Simulation summary

Formula & Space group & Case & measured & Functional & Remark & Result \\
\hline
rhombohedral BaPd2Sn & R-3m & in the unit cell of BaRh2Sn & - & HSE06 & - & density of states within about 0.2 eV of the Fermi level 0.524 states/eV per atom; mean Fermi velocity 6.441 10⁵ m/s \\
orthorhombic lanthanum yttrium oxide & Pnma & ε_biax = +1.2% in the (001) plane & - & PBEsol & - & calculated smallest direct gap 4.411 eV \\
orthorhombic AgAlMo5Ru & Pmm2 & - & - & PBEsol & - & calculated band gap 0.00 eV \\
rhombohedral Bi2P6Sn3 & R3m & - & - & r2SCAN+SOC & - & density of states within about 0.4 eV of the Fermi level 0.262 states/eV per atom \\
Ta5Ru & C2/m & -3% uniaxial strain along [010] & - & PBEsol & without LO-TO splitting & top optical phonon 204 cm⁻¹ \\
orthorhombic IrNb5 & Cmmm & - & - & PBEsol & - & lowest optical phonon at the zone centre (negative if imaginary) 108.5 cm⁻¹ \\
rhombohedral S2Sb2SnTe2 & R3m & - & - & r2SCAN+rVV10 & - & energy of formation -0.25 eV per atom \\
hexagonal BCHf & P6_3/mmc & - & - & HSE06 & - & calculated band gap 0.00 eV \\
Ag & Fm-3m & -1.5% biaxial strain in the (111) plane & - & optB88-vdW & - & resistivity times mean free path, ρλ (in the basal plane) 8.511 10⁻¹⁶ Ω m²; resistivity times mean free path, ρλ (along c) 8.760 10⁻¹⁶ Ω m²; mean in-plane stress, positive in tension -3.124 GPa \\
orthorhombic SSeSn3 & Cmcm & - & - & PET-OMat-S (machine-learned potential) & without LO-TO splitting & top optical phonon 190 cm⁻¹ \\
rhombohedral Cl6Na2Ru & R-3 & - & - & r2SCAN+rVV10 & doubtful: the run may have ended in a false, metastable or unconverged electronic or spin state & lowest optical phonon at the zone centre (negative if imaginary) -394.7 cm⁻¹ \\
antifluorite Mg2Ge & Fm-3m & - & formation enthalpy -115 kJ/mol & PBEsol & - & energy of formation -0.29 eV per atom \\